According to DFT-r2SCAN, C2 Hf3 P1 (P-3m1) has a crystal density of 11.51 g/cm3, a ⟨d_NN⟩ of 2.361 Å, a lattice constant a of 3.383 Å, a c of 8.598 Å and a P-site bond length averaged over the 6 nearest neighbours of 2.617 Å.

At the DFT-r2SCAN level, Ir2 Ta1 V5 (P-4m2) shows a crystal density of 12.08 g/cm3, a ⟨d_NN⟩ of 2.477 Å, a lattice constant a of 4.811 Å, a c of 4.872 Å and a V-site bond length averaged over the 14 nearest neighbours of 2.806 Å.

At the DFT-r2SCAN level, Ca2 H4 Pt1 (I4/mmm) shows a crystal density of 5.458 g/cm3, a ⟨d_NN⟩ of 1.989 Å, a lattice constant a of 3.556 Å, a c of 13.44 Å and a Ca-site bond length averaged over the 8 nearest neighbours of 2.392 Å.

At the r2SCAN+rVV10 level, SnPbSe2 (P63mc) shows a crystal density of 6.028 g/cm3, a ⟨d_NN⟩ of 2.786 Å, a lattice constant a of 4.007 Å, a c of 19.17 Å and a Pb-site bond length averaged over the 4 nearest neighbours of 3.005 Å.

According to DFT-r2SCAN, Ba2AuP (Fm-3m) has a crystal density of 6.832 g/cm3, a ⟨d_NN⟩ of 3.411 Å, a lattice constant a of 7.877 Å and a P-site bond length averaged over the 8 nearest neighbours of 3.411 Å.

According to DFT-r2SCAN, RhCu2Zn4 (I4/mmm) has a crystal density of 8.209 g/cm3, a ⟨d_NN⟩ of 2.567 Å, a lattice constant a of 5.355 Å, a c of 6.935 Å and a Cu-site bond length averaged over the 12 nearest neighbours of 2.736 Å.

At the DFT-HSE06 level, Cl1 Hg1 In1 (F-43m) shows a crystal density of 5.725 g/cm3, a ⟨d_NN⟩ of 3.209 Å, a lattice constant a of 7.411 Å and a Cl-site bond length averaged over the 4 nearest neighbours of 3.209 Å.

At the DFT-r2SCAN level, Hf1 Li1 (P4/nmm) shows a crystal density of 7.249 g/cm3, a ⟨d_NN⟩ of 2.968 Å, a lattice constant a of 3.115 Å, a c of 8.756 Å and a Li-site bond length averaged over the 12 nearest neighbours of 3.102 Å.

At the DFT-HSE06 level, Be2 Cd3 S1 Te4 (R3m) shows a crystal density of 5.287 g/cm3, a ⟨d_NN⟩ of 2.548 Å, a lattice constant a of 4.265 Å, a c of 53.70 Å and a Be-site bond length averaged over the 4 nearest neighbours of 2.506 Å.

According to DFT-r2SCAN, Pd5 Pt1 Sn2 (I4/mmm) has a crystal density of 12.47 g/cm3, a ⟨d_NN⟩ of 2.825 Å, a lattice constant a of 5.651 Å, a c of 8.047 Å, a Pt–neighbour distance averaged over the 12 closest atoms of 2.832 Å and a Pd–neighbour distance averaged over the 12 closest atoms of 2.832 Å.

According to DFT-PBEsol, CaO2 (Cmcm) has a crystal density of 2.880 g/cm3, a ⟨d_NN⟩ of 1.777 Å, a lattice constant a of 4.516 Å, a b of 8.113 Å, a c of 4.538 Å and a Ca-site bond length averaged over the 8 nearest neighbours of 2.379 Å. In experiments on CaO2 (I4/mmm), the density is 3.23 g/cm³.

According to DFT-r2SCAN, lanthanum tungsten nitride (LaWN3) (P2_1/m) has a crystal density of 7.207 g/cm3, a ⟨d_NN⟩ of 1.987 Å, a lattice constant a of 5.836 Å, a b of 3.931 Å, a c of 7.735 Å and a lattice angle β of the conventional cell of 108.7 °.

According to DFT-r2SCAN, WVC (P-3m1) has a crystal density of 11.72 g/cm3, a ⟨d_NN⟩ of 2.051 Å, a lattice constant a of 2.975 Å, a c of 9.128 Å and a V-site bond length averaged over the 3 nearest neighbours of 2.016 Å.

At the DFT-r2SCAN level, C1 N3 Nb3 Ru1 (Pm) shows a crystal density of 8.364 g/cm3, a ⟨d_NN⟩ of 2.130 Å, a lattice constant a of 5.090 Å, a b of 2.956 Å, a c of 5.728 Å and a lattice angle β of the conventional cell of 92.26 °.

At the DFT-r2SCAN level, Co4 Mo1 Ti6 W1 (I4/mmm) shows a crystal density of 7.991 g/cm3, a ⟨d_NN⟩ of 2.606 Å, a lattice constant a of 4.304 Å, a c of 18.01 Å, a W–neighbour distance averaged over the 8 closest atoms of 2.665 Å and a Mo–neighbour distance averaged over the 8 closest atoms of 2.665 Å.

According to DFT-r2SCAN, Mg1 Te2 Zn1 (P-31m) has a crystal density of 5.705 g/cm3, a ⟨d_NN⟩ of 2.921 Å, a lattice constant a of 7.209 Å, a c of 6.691 Å, a Mg–neighbour distance averaged over the 6 closest atoms of 2.932 Å and a Zn–neighbour distance averaged over the 6 closest atoms of 2.924 Å.

According to DFT-r2SCAN, indium arsenate (InAsO4) (Cmcm) has a crystal density of 5.335 g/cm3, a ⟨d_NN⟩ of 1.761 Å, a lattice constant a of 5.603 Å, a b of 8.198 Å and a c of 6.877 Å.

According to DFT-r2SCAN, Hf1 O3 Sn1 (R3m) has a crystal density of 8.063 g/cm3, a ⟨d_NN⟩ of 2.057 Å, a lattice constant a of 5.847 Å, a c of 7.203 Å and a Sn-site bond length averaged over the 3 nearest neighbours of 2.228 Å.

At the DFT-r2SCAN level, Al6 Ti1 V1 (P4/mmm) shows a crystal density of 3.599 g/cm3, a ⟨d_NN⟩ of 2.673 Å, a lattice constant a of 3.781 Å, a c of 8.417 Å and a Ti-site bond length averaged over the 12 nearest neighbours of 2.798 Å.

According to DFT-HSE06, Ca1 Se4 Sr1 (P2/c) has a crystal density of 4.267 g/cm3, a ⟨d_NN⟩ of 2.633 Å, a lattice constant a of 9.073 Å, a b of 4.690 Å, a c of 9.061 Å and a lattice angle β of the conventional cell of 116.4 °.

According to DFT-r2SCAN, LiNbOsPb (F-43m) has a crystal density of 12.50 g/cm3, a ⟨d_NN⟩ of 2.778 Å, a lattice constant a of 6.416 Å and a Pb-site bond length averaged over the 8 nearest neighbours of 2.778 Å.

At the DFT-r2SCAN level, V2NbNi (P4/mmm) shows a crystal density of 7.601 g/cm3, a ⟨d_NN⟩ of 2.603 Å, a lattice constant a of 3.091 Å, a c of 5.795 Å and a Ni-site bond length averaged over the 8 nearest neighbours of 2.582 Å.

According to r2SCAN+D3(BJ), SnPbS4 (P3m1) (2 + 2 superlattice) has a crystal density of 5.307 g/cm3, a ⟨d_NN⟩ of 2.624 Å, a lattice constant a of 3.731 Å, a c of 23.57 Å, a Sn–neighbour distance averaged over the 6 closest atoms of 2.589 Å and a Pb–neighbour distance averaged over the 6 closest atoms of 2.659 Å.

At the DFT-PBEsol level, Zr2RuIn (P4/mmm) shows a crystal density of 8.540 g/cm3, a ⟨d_NN⟩ of 2.869 Å, a lattice constant a of 3.149 Å, a c of 7.813 Å and a Ru-site bond length averaged over the 8 nearest neighbours of 2.775 Å.

At the DFT-r2SCAN level, MoRuP (P-62m) shows a crystal density of 9.335 g/cm3, a ⟨d_NN⟩ of 2.344 Å, a lattice constant a of 6.028 Å, a c of 3.866 Å and a Mo-site bond length averaged over the 15 nearest neighbours of 2.860 Å.

At the DFT-HSE06 level, Li4CuNF2 (Immm) shows a crystal density of 2.500 g/cm3, a ⟨d_NN⟩ of 1.890 Å, a lattice constant a of 3.533 Å, a b of 5.020 Å, a c of 10.73 Å and a F-site bond length averaged over the 6 nearest neighbours of 2.182 Å.

At the DFT-r2SCAN level, As1 Ga6 N1 P4 (R3) shows a crystal density of 4.641 g/cm3, a ⟨d_NN⟩ of 2.199 Å, a lattice constant a of 6.497 Å, a c of 18.54 Å and a mean shortest distance from Ga to any other atom of 2.123 Å.

At the DFT-r2SCAN level, Mo6 Nb1 W3 (Amm2) shows a crystal density of 12.73 g/cm3, a ⟨d_NN⟩ of 2.735 Å, a lattice constant a of 4.480 Å, a b of 4.483 Å, a c of 15.85 Å and a W–neighbour distance averaged over the 8 closest atoms of 2.746 Å.

At the DFT-r2SCAN level, Cu1 In1 Mg1 S4 Zn1 (I-4) shows a crystal density of 3.890 g/cm3, a ⟨d_NN⟩ of 2.357 Å, a lattice constant a of 5.539 Å, a c of 11.03 Å, a Mg–neighbour distance averaged over the 4 closest atoms of 2.445 Å and a Zn–neighbour distance averaged over the 4 closest atoms of 2.344 Å.

According to DFT-r2SCAN, Al3 Ta2 (C2/m) has a crystal density of 8.962 g/cm3, a ⟨d_NN⟩ of 2.729 Å, a lattice constant a of 9.381 Å, a b of 3.673 Å, a c of 6.470 Å and a lattice angle β of the conventional cell of 132.6 °.

According to DFT-r2SCAN, Cd5 S4 Te1 (I-4m2) has a crystal density of 5.000 g/cm3, a ⟨d_NN⟩ of 2.583 Å, a lattice constant a of 4.273 Å, a c of 29.75 Å and a Cd-site bond length averaged over the 4 nearest neighbours of 2.606 Å.

According to DFT-r2SCAN, Ag1 Cl1 Se1 Sr1 (P4/nmm) has a crystal density of 5.279 g/cm3, a ⟨d_NN⟩ of 2.852 Å, a lattice constant a of 4.512 Å, a c of 9.579 Å and a Se-site bond length averaged over the 4 nearest neighbours of 2.792 Å.